CdSnS₂ in P3m1, No. 156 by HSE06@PBE => theoretical band gap 1.33 eV
GaAl₂As₃ in I4̄m2, No. 119 by DFT-PBEsol => hole mass (harmonic mean over directions) 0.179 m_e